compound, case, functional, remark, d33 [pm/V], d31 [pm/V], d15 [pm/V], "clamped-film piezoelectric coefficient d33,f along c [pm/V]"
wurtzite-structure AlN containing 8.33 at.% boron and 8.33 at.% lanthanum relative to total cations, "zero external stress, random alloy modelled by one Al40B4La4N48 SQS, no domain walls", GGA-PBEsol, the same calculation in r2SCAN+rVV10 missed its lab check, 8.6, -3.8, -5.7, 5.76